MgAg2GeO4 [I-4], (100) surface, 12.5 Å film by DFT-r2SCAN -> conduction band minimum below the vacuum level 5.36 eV
Sn5SSe4 (100) [I4/mmm], slab thickness = 8.4 Å by DFT (LDA) -> conduction band minimum below the vacuum level 4.14 eV